TASK gives an In dangling bond (backed by two P and one O) with Si in place of the In near the interface of Al2O3 on In-terminated InP(001) (bottom cation-terminated (001) InP/Al2O3 interface #2, site 0.3 Å into InP) (remark: one site in one model; shallow levels aren't counted; the defect moves or rebonds away from this site) a stable charge with the Fermi level at the VBM of InP of 2 e and a stable charge with the Fermi level at the CBM of InP of 1 e.